Simulation summary

* In-Zn-O in the amorphous phase (In:Zn at. ratio 1:2), H atom (of a hydroxyl; nearest O at 0.993 and 1.74 Å; its O has Zn at 2.07 Å (which has 5 O), In at 2.25 Å (5 O), In at 2.26 Å (4 O)) at interstitial H (charge -1; as a hydroxyl; nearest metals Zn at 2.4 Å, Zn at 2.4 Å, Zn at 2.4 Å, Zn at 2.4 Å and In at 2.5 Å): LAK on r2SCAN geometries (remark: such values missed their lab check, which had only other elements; a learned potential made the glass; it may ionize in a larger cell; metals trap two of the electrons, and in HSE06 such forms are almost never as stable as charge +1) ²H C_Q 0.205 MHz, η_Q 0.01
* a-InGaZnO (In:Ga:Zn = 1:4:1), H atom (neighbours Ga at 1.63 Å (which has 3 O), Ga at 1.82 Å (4 O); nearest O at 2.50 and 2.65 Å) at an O vacancy holding two H (charge +2; as one H on metal and a hydroxyl; the missing O was bonded to 3 Ga and 1 Zn; nearest metals Ga at 1.8 Å, Ga at 2.0 Å, Ga at 2.4 Å, Zn at 2.7 Å and Ga at 3.5 Å): r2SCAN (remark: such values missed their lab check, which had only other elements; a learned potential made the glass) ²H C_Q 0.083 MHz, η_Q 0.20
* In-Zn-O in the amorphous phase (In:Zn at. ratio 1:3), H atom (of a hydroxyl; nearest O at 0.969 and 2.34 Å; its O has Zn at 2.12 Å (which has 4 O), In at 2.21 Å (6 O), In at 2.27 Å (4 O)) at an O vacancy holding two H (charge +2; as one H on metal and a hydroxyl; the missing O was bonded to 1 In and 3 Zn; nearest metals In at 1.9 Å, Zn at 2.2 Å, Zn at 2.2 Å, Zn at 2.3 Å and In at 3.3 Å): HSE06 on r2SCAN geometries (remark: such values missed their lab check, which had only other elements; a learned potential made the glass) ²H C_Q 0.293 MHz, η_Q 0.03
* Ga-Zn-O in the amorphous phase (Ga:Zn at. ratio 5:1), H atom (of a hydroxyl; nearest O at 0.967 and 2.42 Å; its O has Ga at 2.01 Å (which has 5 O), Ga at 2.11 Å (5 O), Zn at 2.19 Å (4 O)) at interstitial H (charge -1; as a hydroxyl; nearest metals Ga at 2.5 Å, Zn at 2.6 Å, Ga at 2.7 Å, Zn at 2.8 Å and Ga at 3.0 Å): HSE06 on r2SCAN geometries (remark: such values missed their lab check, which had only other elements; a learned potential made the glass; metals trap two of the electrons) ²H C_Q 0.298 MHz, η_Q 0.02
* amorphous In-Ga-Zn oxide (In:Ga:Zn = 10:1:1), H atom (of a hydroxyl; nearest O at 0.968 and 2.60 Å; its O has In at 2.15 Å (which has 5 O), In at 2.16 Å (5 O), In at 2.33 Å (6 O)) at interstitial H (charge +1; as a hydroxyl; nearest metals In at 2.7 Å, In at 2.7 Å, In at 2.9 Å, Zn at 3.1 Å and In at 3.1 Å): LAK on r2SCAN geometries (remark: such values missed their lab check, which had only other elements; a learned potential made the glass) ²H C_Q 0.294 MHz, η_Q 0.04
* In-Ga-O in the amorphous phase (In:Ga at. ratio 1:5), H atom (neighbours Ga at 1.52 Å (which has 3 O); nearest O at 2.63 and 2.72 Å) at an O vacancy holding one H (charge -1; as H on metal; the missing O was bonded to 1 In and 2 Ga; nearest metals Ga at 1.8 Å, In at 2.1 Å, Ga at 2.1 Å, Ga at 3.4 Å and Ga at 3.6 Å): r2SCAN (remark: such values missed their lab check, which had only other elements; a learned potential made the glass; metals trap two of the electrons, and in HSE06 such forms are almost never as stable as charge +1) ²H C_Q 0.088 MHz, η_Q 0.04
* In-Zn-O in the amorphous phase (In:Zn at. ratio 2:1), H atom (of a hydroxyl; nearest O at 0.974 and 1.84 Å; its O has Zn at 1.91 Å (which has 4 O), In at 2.29 Å (6 O)) at an O vacancy holding two H (charge +2; as one H on metal and a hydroxyl; the missing O was bonded to 4 In; nearest metals In at 2.1 Å, In at 2.3 Å, In at 2.3 Å, In at 2.7 Å and Zn at 3.7 Å): HSE06 on r2SCAN geometries (remark: such values missed their lab check, which had only other elements; a learned potential made the glass) ²H C_Q 0.262 MHz, η_Q 0.08
* a-InGaZnO (In:Ga:Zn = 5:1:3), H atom (of a hydroxyl; nearest O at 0.980 and 2.00 Å; its O has Zn at 1.98 Å (which has 4 O), In at 2.23 Å (6 O)) at interstitial H (charge -1; as a hydroxyl; nearest metals Zn at 2.4 Å, Zn at 2.5 Å, In at 2.7 Å, In at 3.0 Å and Zn at 3.1 Å): HSE06 on r2SCAN geometries (remark: such values missed their lab check, which had only other elements; a learned potential made the glass; it may ionize in a larger cell; metals trap two of the electrons, and in HSE06 such forms are almost never as stable as charge +1) ²H C_Q 0.252 MHz, η_Q 0.03
* Ga-Zn-O in the amorphous phase (Ga:Zn at. ratio 1:2), H atom (of a hydroxyl; nearest O at 0.981 and 2.02 Å; its O has Ga at 1.94 Å (which has 3 O), Zn at 2.10 Å (4 O), Zn at 2.12 Å (4 O)) at interstitial H (charge -1; as a hydroxyl; nearest metals Zn at 2.4 Å, Zn at 2.5 Å, Ga at 2.6 Å, Zn at 2.7 Å and Ga at 3.2 Å): LAK on r2SCAN geometries (remark: such values missed their lab check, which had only other elements; a learned potential made the glass; the structure isn't a minimum in HSE06; metals trap two of the electrons, and in HSE06 such forms are almost never as stable as charge +1; includes a lasting rearrangement of the glass) ²H C_Q 0.249 MHz, η_Q 0.02
* a-InGaZnO (In:Ga:Zn = 1:1:2), H atom (neighbours In at 1.73 Å (which has 5 O); nearest O at 2.55 and 2.68 Å) at an O vacancy holding two H (charge 0; as two H on metals; the missing O was bonded to 2 In and 2 Zn; nearest metals Zn at 1.8 Å, In at 2.2 Å, In at 2.4 Å, Zn at 2.6 Å and Ga at 3.3 Å): LAK on r2SCAN geometries (remark: such values missed their lab check, which had only other elements; a learned potential made the glass) ²H C_Q 0.061 MHz, η_Q 0.04
* In-Ga-O in the amorphous phase (In:Ga at. ratio 2:1), H atom (neighbours Ga at 1.61 Å (which has 3 O), Ga at 1.83 Å (4 O); nearest O at 2.50 and 2.50 Å) at an O vacancy holding two H (charge +2; as one H on metal and a hydroxyl; the missing O was bonded to 2 In and 2 Ga; nearest metals Ga at 1.8 Å, Ga at 1.9 Å, In at 2.7 Å, In at 3.2 Å and Ga at 3.5 Å): HSE06 on r2SCAN geometries (remark: such values missed their lab check, which had only other elements; a learned potential made the glass; includes a lasting rearrangement of the glass) ²H C_Q 0.081 MHz, η_Q 0.35
* InGaZnO₄ in a low-density amorphous state at 5.53 g/cm³, H atom (neighbours In at 1.98 Å (which has 4 O), In at 2.10 Å (5 O); nearest O at 2.57 and 2.67 Å) at an O vacancy with one H 2.6 Å away (charge -1; as H on metal; the missing O was bonded to 2 In and 1 Zn; the metals nearest to the vacant site are In at 1.5 Å, In at 1.9 Å, Zn at 3.3 Å, Zn at 3.4 Å and Zn at 3.5 Å): HSE06 on r2SCAN geometries (remark: such values missed their lab check, which had only other elements; a learned potential made the glass; the structure isn't a minimum in HSE06; metals trap two of the electrons, and in HSE06 such forms are almost never as stable as charge +1; the sign means little, as η is near 1) ²H C_Q -0.024 MHz, η_Q 0.97
* In-Zn-O in the amorphous phase (In:Zn at. ratio 5:1), H atom (neighbours In at 1.87 Å (which has 4 O), In at 2.04 Å (5 O); nearest O at 2.41 and 2.62 Å) at interstitial H (charge -1; as H on metal; nearest metals In at 1.9 Å, In at 2.0 Å, In at 2.8 Å, Zn at 3.0 Å and In at 3.2 Å): LAK on r2SCAN geometries (remark: such values missed their lab check, which had only other elements; a learned potential made the glass; usually not the lowest form at this charge; includes a lasting rearrangement of the glass) ²H C_Q 0.058 MHz, η_Q 0.10
* a-InGaZnO (In:Ga:Zn = 1:3:2), H atom (neighbours Zn at 1.68 Å (which has 3 O), In at 2.05 Å (5 O); nearest O at 2.76 and 2.81 Å) at an O vacancy holding one H (charge +1; as H on metal; the missing O was bonded to 2 In, 1 Ga and 1 Zn; nearest metals In at 2.0 Å, Zn at 2.1 Å, In at 2.4 Å, Ga at 3.0 Å and Ga at 3.3 Å): r2SCAN (remark: such values missed their lab check, which had only other elements; a learned potential made the glass) ²H C_Q 0.046 MHz, η_Q 0.56
* a-InGaZnO (In:Ga:Zn = 3:1:2), H atom (neighbours Zn at 1.67 Å (which has 3 O), In at 1.96 Å (5 O); nearest O at 2.42 and 2.65 Å) at an O vacancy holding one H (charge -1; as H on metal; the missing O was bonded to 1 In and 2 Zn; nearest metals Zn at 1.8 Å, In at 1.9 Å, Zn at 1.9 Å, In at 3.1 Å and Ga at 3.5 Å): r2SCAN (remark: such values missed their lab check, which had only other elements; a learned potential made the glass; it may ionize in a larger cell; metals trap two of the electrons, and in HSE06 such forms are almost never as stable as charge +1; the sign means little, as η is near 1) ²H C_Q 0.039 MHz, η_Q 0.90
* In-Zn-O in the amorphous phase (In:Zn at. ratio 1:5), H atom (of a hydroxyl; nearest O at 0.982 and 1.84 Å; its O has Zn at 1.93 Å (which has 4 O), Zn at 1.97 Å (4 O)) at interstitial H (charge +1; as a hydroxyl; nearest metals Zn at 2.4 Å, Zn at 2.6 Å, Zn at 2.6 Å, Zn at 2.8 Å and Zn at 2.9 Å): r2SCAN (remark: such values missed their lab check, which had only other elements; a learned potential made the glass; includes a lasting rearrangement of the glass) ²H C_Q 0.240 MHz, η_Q 0.05
* In-Zn-O in the amorphous phase (In:Zn at. ratio 1:1), H atom (neighbours Zn at 1.61 Å (which has 3 O), In at 2.04 Å (6 O); nearest O at 2.47 and 2.65 Å) at interstitial H (charge -1; as H on metal; nearest metals Zn at 1.6 Å, In at 2.0 Å, In at 2.7 Å, Zn at 2.7 Å and Zn at 2.8 Å): HSE06 on r2SCAN geometries (remark: such values missed their lab check, which had only other elements; a learned potential made the glass; usually not the lowest form at this charge; includes a lasting rearrangement of the glass) ²H C_Q 0.069 MHz, η_Q 0.21
* amorphous In-Ga-Zn oxide (In:Ga:Zn = 3:1:1), H atom (of a hydroxyl; nearest O at 0.969 and 2.29 Å; its O has Zn at 1.94 Å (which has 4 O), In at 2.29 Å (5 O), In at 2.33 Å (6 O)) at interstitial H (charge +1; as a hydroxyl; nearest metals Zn at 2.3 Å, Zn at 2.5 Å, In at 2.6 Å, In at 2.8 Å and In at 2.8 Å): HSE06 on r2SCAN geometries (remark: such values missed their lab check, which had only other elements; a learned potential made the glass; includes a lasting rearrangement of the glass) ²H C_Q 0.290 MHz, η_Q 0.06
* In-Ga-O in the amorphous phase (In:Ga at. ratio 1:1), H atom (neighbours In at 1.86 Å (which has 4 O), In at 1.97 Å (5 O); nearest O at 2.64 and 2.74 Å) at an O vacancy holding one H (charge -1; as H on metal; the missing O was bonded to 4 In; nearest metals In at 2.0 Å, In at 2.1 Å, In at 2.3 Å, In at 2.4 Å and In at 3.8 Å): LAK on r2SCAN geometries (remark: such values missed their lab check, which had only other elements; a learned potential made the glass; it may ionize in a larger cell; metals trap two of the electrons, and in HSE06 such forms are almost never as stable as charge +1) ²H C_Q 0.049 MHz, η_Q 0.45
* amorphous In-Ga-Zn oxide (In:Ga:Zn = 4:2:3), H atom (neighbours Zn at 1.64 Å (which has 3 O), Zn at 1.89 Å (3 O); nearest O at 2.58 and 2.69 Å) at an O vacancy holding one H (charge -1; as H on metal; the missing O was bonded to 1 In, 1 Ga and 2 Zn; nearest metals Zn at 1.6 Å, Ga at 1.7 Å, Zn at 2.0 Å, In at 2.6 Å and Zn at 3.2 Å): r2SCAN (remark: such values missed their lab check, which had only other elements; a learned potential made the glass; it may ionize in a larger cell; metals trap two of the electrons, and in HSE06 such forms are almost never as stable as charge +1) ²H C_Q 0.051 MHz, η_Q 0.32
* a-InGaZnO (In:Ga:Zn = 3:2:1), H atom (neighbours Ga at 1.57 Å (which has 3 O), In at 2.15 Å (5 O); nearest O at 2.62 and 2.65 Å) at an O vacancy holding one H (charge -1; as H on metal; the missing O was bonded to 1 In and 2 Ga; nearest metals Ga at 1.8 Å, In at 2.4 Å, Ga at 2.8 Å, In at 3.4 Å and Ga at 3.5 Å): LAK on r2SCAN geometries (remark: such values missed their lab check, which had only other elements; a learned potential made the glass; it may ionize in a larger cell; metals trap two of the electrons, and in HSE06 such forms are almost never as stable as charge +1) ²H C_Q 0.082 MHz, η_Q 0.19
* amorphous In-Ga-Zn oxide (In:Ga:Zn = 5:1:6), H atom (neighbours Zn at 1.63 Å (which has 3 O), Zn at 1.86 Å (5 O), In at 2.01 Å (5 O), Zn at 2.16 Å (4 O); nearest O at 2.38 and 2.41 Å) at interstitial H (charge -1; as H on metal; nearest metals Zn at 1.6 Å, Zn at 1.9 Å, In at 2.0 Å, Zn at 2.2 Å and In at 3.4 Å): HSE06 on r2SCAN geometries (remark: such values missed their lab check, which had only other elements; a learned potential made the glass; usually not the lowest form at this charge) ²H C_Q 0.039 MHz, η_Q 0.54
* a-InGaZnO (In:Ga:Zn = 4:1:1), H atom (neighbours In at 1.80 Å (which has 5 O), In at 2.29 Å (4 O); nearest O at 2.74 and 2.77 Å) at an O vacancy holding one H (charge -1; as H on metal; the missing O was bonded to 4 In; nearest metals In at 1.9 Å, In at 1.9 Å, In at 2.2 Å, In at 2.7 Å and In at 3.9 Å): LAK on r2SCAN geometries (remark: such values missed their lab check, which had only other elements; a learned potential made the glass; it may ionize in a larger cell; metals trap two of the electrons, and in HSE06 such forms are almost never as stable as charge +1) ²H C_Q 0.050 MHz, η_Q 0.20
* a-InGaZnO (In:Ga:Zn = 1:2:1), H atom (neighbours In at 1.75 Å (which has 5 O), Ga at 1.81 Å (4 O); nearest O at 2.19 and 2.49 Å) at interstitial H (charge -1; as H on metal; nearest metals In at 1.7 Å, Ga at 1.8 Å, Ga at 2.5 Å, Zn at 3.1 Å and Ga at 3.4 Å): HSE06 on r2SCAN geometries (remark: such values missed their lab check, which had only other elements; a learned potential made the glass; usually not the lowest form at this charge; includes a lasting rearrangement of the glass) ²H C_Q 0.064 MHz, η_Q 0.47
* Ga-Zn-O in the amorphous phase (Ga:Zn at. ratio 2:1), H atom (neighbours Ga at 1.64 Å (which has 4 O), Ga at 1.73 Å (4 O); nearest O at 2.33 and 2.53 Å) at an O vacancy holding one H (charge -1; as H on metal; the missing O was bonded to 3 Ga; nearest metals Ga at 1.5 Å, Ga at 2.0 Å, Zn at 2.7 Å, Ga at 2.8 Å and Zn at 3.4 Å): HSE06 on r2SCAN geometries (remark: such values missed their lab check, which had only other elements; a learned potential made the glass; metals trap two of the electrons) ²H C_Q 0.084 MHz, η_Q 0.29
* amorphous Ga₂O₃, H atom (neighbours Ga at 1.64 Å (which has 4 O), Ga at 2.13 Å (4 O); nearest O at 2.48 and 2.55 Å) at an O vacancy holding one H (charge -1; as H on metal; the missing O was bonded to 3 Ga; nearest metals Ga at 2.0 Å, Ga at 2.0 Å, Ga at 2.6 Å, Ga at 2.7 Å and Ga at 3.0 Å): r2SCAN (remark: such values missed their lab check, which had only other elements; a learned potential made the glass; metals trap two of the electrons) ²H C_Q 0.066 MHz, η_Q 0.05
* In-Ga-O in the amorphous phase (In:Ga at. ratio 1:2), H atom (of a hydroxyl; nearest O at 0.970 and 1.94 Å; its O has In at 2.18 Å (which has 5 O), In at 2.21 Å (5 O)) at interstitial H (charge -1; as a hydroxyl; nearest metals Ga at 2.3 Å, In at 2.5 Å, In at 2.5 Å, In at 2.8 Å and Ga at 3.1 Å): LAK on r2SCAN geometries (remark: such values missed their lab check, which had only other elements; a learned potential made the glass; metals trap two of the electrons, and in HSE06 such forms are almost never as stable as charge +1; includes a lasting rearrangement of the glass) ²H C_Q 0.274 MHz, η_Q 0.12
* a-InGaZnO (In:Ga:Zn = 2:3:1), H atom (neighbours Ga at 1.65 Å (which has 3 O), In at 2.07 Å (5 O); nearest O at 2.63 and 2.67 Å) at an O vacancy holding one H (charge +1; as H on metal; the missing O was bonded to 1 In, 2 Ga and 1 Zn; nearest metals Ga at 1.8 Å, Zn at 2.2 Å, In at 2.4 Å, Ga at 3.1 Å and Zn at 3.5 Å): r2SCAN (remark: such values missed their lab check, which had only other elements; a learned potential made the glass; includes a lasting rearrangement of the glass) ²H C_Q 0.076 MHz, η_Q 0.05
* amorphous In-Ga-Zn oxide (In:Ga:Zn = 2:1:1), H atom (neighbours In at 1.77 Å (which has 4 O), In at 2.30 Å (4 O); nearest O at 2.49 and 2.51 Å) at an O vacancy with one H 2.6 Å away (charge -1; as H on metal; the missing O was bonded to 2 In and 2 Zn; the metals nearest to the vacant site are Zn at 1.6 Å, In at 1.9 Å, In at 2.1 Å, Zn at 2.5 Å and Zn at 3.5 Å): r2SCAN (remark: such values missed their lab check, which had only other elements; a learned potential made the glass; metals trap two of the electrons, and in HSE06 such forms are almost never as stable as charge +1) ²H C_Q 0.062 MHz, η_Q 0.06
* Ga-Zn-O in the amorphous phase (Ga:Zn at. ratio 1:1), H atom (of a hydroxyl; nearest O at 0.984 and 1.81 Å; its O has Zn at 1.89 Å (which has 2 O), Zn at 1.97 Å (4 O)) at interstitial H (charge -1; as a hydroxyl; nearest metals Zn at 2.3 Å, Zn at 2.4 Å, Ga at 2.6 Å, Zn at 2.9 Å and Ga at 2.9 Å): r2SCAN (remark: such values missed their lab check, which had only other elements; a learned potential made the glass; metals trap two of the electrons; includes a lasting rearrangement of the glass) ²H C_Q 0.238 MHz, η_Q 0.03
* a-InGaZnO (In:Ga:Zn = 2:1:2), H atom (neighbours In at 1.85 Å (which has 5 O), Zn at 2.03 Å (3 O); nearest O at 2.63 and 2.79 Å) at an O vacancy holding two H (charge 0; as two H on metals; the missing O was bonded to 2 In and 1 Zn; nearest metals Zn at 2.0 Å, In at 2.1 Å, Zn at 2.9 Å, In at 3.1 Å and Zn at 3.4 Å): LAK on r2SCAN geometries (remark: such values missed their lab check, which had only other elements; a learned potential made the glass; includes a lasting rearrangement of the glass) ²H C_Q 0.038 MHz, η_Q 0.41